B<sub>3</sub>CaCrO<sub>7</sub> (space group Cmme), evaluated at temperature T = 600 K
functional: r2SCAN+U
cubic forces at classical thermal displacements percent of harmonic: 15
four phonon percent of heat carrying phonons scattering: 19
tunnelling percent of conductivity: 19

La<sub>2</sub>O<sub>3</sub> (space group R-3c), evaluated at temperature T = 300 K
functional: DFT-r2SCAN
cubic forces at classical thermal displacements percent of harmonic: 16
four phonon percent of heat carrying phonons scattering: 4
tunnelling percent of conductivity: 7

AlFeO<sub>5</sub>P (space group P2<sub>1</sub>/c), evaluated at temperature T = 300 K
functional: r2SCAN+U
cubic forces at classical thermal displacements percent of harmonic: 13
four phonon percent of heat carrying phonons scattering: 12
tunnelling percent of conductivity: 6

Ca2CuO2F2 (space group I4/mmm), at 600 K
functional: DFT-r2SCAN
cubic forces at classical thermal displacements percent of harmonic: 26
four phonon percent of heat carrying phonons scattering: 20
tunnelling percent of conductivity: 19

AlC<sub>3</sub>Ta<sub>4</sub> MAX phase, evaluated at temperature T = 300 K
functional: DFT-r2SCAN
cubic forces at classical thermal displacements percent of harmonic: 12
four phonon percent of heat carrying phonons scattering: 11
tunnelling percent of conductivity: 0.00

BaLi<sub>2</sub>MnO<sub>8</sub>V<sub>2</sub> (space group P-3), evaluated at temperature T = 300 K
functional: r2SCAN+U
cubic forces at classical thermal displacements percent of harmonic: 16
four phonon percent of heat carrying phonons scattering: 8
tunnelling percent of conductivity: 11

ordered AlSb<sub>0.5</sub>As<sub>0.5</sub> (space group I-42d), evaluated at temperature T = 600 K
functional: r2SCAN+rVV10
cubic forces at classical thermal displacements percent of harmonic: 24
four phonon percent of heat carrying phonons scattering: 25
tunnelling percent of conductivity: 1

BiInLa<sub>2</sub>O<sub>7</sub> (space group Imma), evaluated at temperature T = 300 K
functional: DFT-r2SCAN
cubic forces at classical thermal displacements percent of harmonic: 16
four phonon percent of heat carrying phonons scattering: 8
tunnelling percent of conductivity: 9